{"compound": "C6H18AlCl3N2", "space_group": "Pnma", "system": "under uniaxial strain of +2% in the [100] direction, other dimensions fixed", "method": "r2SCAN+D4", "remark": "doubtful", "hole effective mass (harmonic mean over directions) [m0]": 3.239}
{"compound": "BaSr3SeTe3", "space_group": "Amm2", "system": "-2% biaxial strain in the (010) plane", "method": "LDA", "hole effective mass (harmonic mean over directions) [m0]": 0.364}
{"compound": "C6H5BrN2", "space_group": "P-1", "system": "at 1 GPa", "method": "optPBE-vdW", "remark": "doubtful", "hole effective mass (harmonic mean over directions) [m0]": 3.702}
{"compound": "ZnSiCl6", "space_group": "R-3", "method": "r2SCAN-L", "remark": "doubtful", "hole effective mass (harmonic mean over directions) [m0]": 1.754}
{"compound": "KBa2BiO5", "space_group": "Immm", "system": "under biaxial strain of -1% in the (010) plane", "method": "LDA", "remark": "doubtful", "hole effective mass (harmonic mean over directions) [m0]": 1.716}
{"compound": "In3Ga4P4As3", "space_group": "R3m", "method": "r2SCAN", "hole effective mass (harmonic mean over directions) [m0]": 0.195}
{"compound": "C4H9NO4Se", "space_group": "Pc", "system": "at 2 GPa", "method": "r2SCAN", "hole effective mass (harmonic mean over directions) [m0]": 1.772}
{"compound": "Zn3SiGe2C3S3", "space_group": "P31c", "method": "r2SCAN", "hole effective mass (harmonic mean over directions) [m0]": 0.515, "energy relative to the P31m ordering with 67% unlike pairs [meV atom⁻¹]": 2.302}
{"compound": "BaSrW2O8", "space_group": "I-4", "method": "TPSS", "hole effective mass (harmonic mean over directions) [m0]": 2.801}
{"compound": "C10H6Tl2F4N4", "space_group": "C2/m", "system": "pressure: 1 GPa", "method": "HSE06+D3(BJ)", "remark": "doubtful", "hole effective mass (harmonic mean over directions) [m0]": 2.359}
{"compound": "YCuP2Se6", "space_group": "P-31c", "method": "rev-vdW-DF2", "hole effective mass (harmonic mean over directions) [m0]": 1.307}
{"compound": "Ca2OsBiO6", "space_group": "R-3", "method": "TASK", "remark": "doubtful", "hole effective mass (harmonic mean over directions) [m0]": 1.839}